Computed values

[HSE06] α-Al2O3 (R-3c), interstitial Au, charge 0, spin 1/2, about C1 symmetry, nucleus: Al with 5 O at 1.79 to 1.95 Å, 2.28 Å from the atom with the most spin (remark: this charge is never the stable one; the isotropic part lacks core polarization): ²⁷Al principal hyperfine constant Aii (smallest in magnitude) = 129 MHz, intermediate-magnitude principal component of A(²⁷Al) = 129 MHz, largest-magnitude principal value of the ²⁷Al hyperfine tensor = 154 MHz
[HSE06] wurtzite AlN (P63mc), Tc atom occupying an Al lattice site (Tc(Al)), charge -2, spin 2, about Cs symmetry, nucleus: Al with 4 N at 1.81 to 1.92 Å, 3.27 Å from the atom with the most spin, mean of 2 alike (remark: the isotropic part lacks core polarization): ²⁷Al principal hyperfine constant Aii (smallest in magnitude) = 2.34 MHz, intermediate-magnitude principal component of A(²⁷Al) = 3.11 MHz, largest-magnitude principal value of the ²⁷Al hyperfine tensor = 3.86 MHz